Q: What does HSE06 give for LaLu₃O₆ (Cm)?
A: The energy of formation is -3.56 eV/atom.

Q: What does r²SCAN give for MoNb₃Ru₂ (P4/mmm)?
A: The energy of formation is -0.26 eV/atom.

Q: What does optPBE-vdW give for As₄BeGe₂Zn (I4̄2m) (remark: doubtful: it includes the strain energy of another functional's geometry)?
A: The energy of formation is -0.15 eV/atom.

Q: What does r²SCAN give for Mn2IrAl (F-43m)?
A: The energy of formation is -0.53 eV/atom.

Q: What does LDA give for ordered Y₄Ge₂.₅Sn₀.₅ (I4̄)?
A: The energy of formation is -0.93 eV/atom.

Q: What does PET-MAD-S 1.6 (machine-learned potential) give for S₆Se₂Sn₃Ta (Pm) (remark: doubtful: it includes the strain energy of another functional's geometry)?
A: The energy of formation is -0.63 eV/atom.

Task: estimate the HSE06 result for La₃Ni₂Si₃ (Cmcm) (remark: doubtful: it includes the strain energy of another functional's geometry).
Answer: energy of formation -0.77 eV/atom

Task: estimate the r²SCAN result for Mo₃Ta₄ (R3̄m).
Answer: energy of formation -0.18 eV/atom

Q: What does HSE06 give for Hg₄PbSe₅ (Imm2)?
A: The energy of formation is -0.32 eV/atom.

Task: estimate the PET-MAD-S 1.6+D3(BJ) (machine-learned potential) result for a two-dimensional crystal of AlAsSSi (P3m1) (1 layer).
Answer: energy of formation -0.54 eV/atom

Task: estimate the LDA result for Cr₂Cu₂S₆Sb (C2/m) (remark: doubtful: it includes the strain energy of another functional's geometry).
Answer: energy of formation -0.38 eV/atom

Task: estimate the LDA result for monoclinic CoGe (C2/m) (remark: doubtful: it includes the strain energy of another functional's geometry).
Answer: energy of formation -0.33 eV/atom

Task: estimate the rMS-RPBEl result for CrMn₂Ni (Fm3̄m) (remark: doubtful: it includes the strain energy of another functional's geometry).
Answer: energy of formation -0.02 eV/atom

Q: What does PBEsol give for MnP-type PW (Pnma)?
A: The energy of formation is -0.47 eV/atom.

Task: estimate the AM05 result for Cu₄NaSSe₃ (P3m1) (remark: doubtful: it includes the strain energy of another functional's geometry).
Answer: energy of formation -0.26 eV/atom

Task: estimate the r²SCAN result for AlHf₂Si₂ (Immm).
Answer: energy of formation -0.67 eV/atom

Q: What does LDA give for CsSe₂V (C2/c) (remark: doubtful: it includes the strain energy of another functional's geometry)?
A: The energy of formation is -0.93 eV/atom.

Task: estimate the PET-OMat-S (machine-learned potential) result for Ba2LaRh (P4/nmm).
Answer: energy of formation -0.33 eV/atom

Q: What does LDA give for AgAu₂Ca₂In₃Y (Amm2) (remark: doubtful: it includes the strain energy of another functional's geometry)?
A: The energy of formation is -0.66 eV/atom.

Task: estimate the PBEsol result for As₃LaSb₃Y₅ (Cm).
Answer: energy of formation -1.36 eV/atom

Q: What does PET-OMAD-S (machine-learned potential) give for Ta₅W₂ (R3̄m)?
A: The energy of formation is -0.05 eV/atom.

Q: What does PBEsol give for WCo2Ni (I-4m2)?
A: The energy of formation is -0.06 eV/atom.

Task: estimate the HSE06 result for Ag₂BaInSe₄ (I4̄2m) (remark: doubtful: it includes the strain energy of another functional's geometry).
Answer: energy of formation -0.85 eV/atom

Task: estimate the rVV10 result for AsBiPd (P2₁3) (remark: doubtful: it includes the strain energy of another functional's geometry).
Answer: energy of formation -0.16 eV/atom

Q: What does PBEsol give for CoIn₈ (P6̄2m)?
A: The energy of formation is 0.03 eV/atom.

Task: estimate the r2SCAN+D3(BJ) result for InRh₂Y₂ (Immm).
Answer: energy of formation -0.86 eV/atom

Q: What does revTPSS give for Ir₄SSb₄Se₃ (R3) (remark: doubtful: it includes the strain energy of another functional's geometry)?
A: The energy of formation is -0.44 eV/atom.

Q: What does BLYP give for TaV2Ni (Ama2) (remark: doubtful: it includes the strain energy of another functional's geometry)?
A: The energy of formation is -0.07 eV/atom.

Task: estimate the vdW-DF-C09 result for Br₅Cs₂Ni (I4mm) (remark: doubtful: it includes the strain energy of another functional's geometry).
Answer: energy of formation -1.50 eV/atom

Task: estimate the BEEF-vdW result for YFeSi (P4/nmm) (remark: doubtful: it includes the strain energy of another functional's geometry).
Answer: energy of formation -0.60 eV/atom

Task: estimate the HSE06 result for AsBaPt₂ (I4̄2d) (remark: doubtful: it includes the strain energy of another functional's geometry).
Answer: energy of formation -0.97 eV/atom

Q: What does LAK give for Sr2ZrTiO6 (Fm-3m)?
A: The energy of formation is -3.56 eV/atom.